Calculated properties

With optB86b-vdW, we obtain for MnRe₅Cd₂Ge₄ in Cmmm (remark: not the ground state; doubtful: it includes the strain energy of another functional's geometry) an excess enthalpy over a mechanical mixture of P6/mmm Mn₃CdGe₂ and P6/mmm Re₃CdGe₂ of -10.99 meV/atom.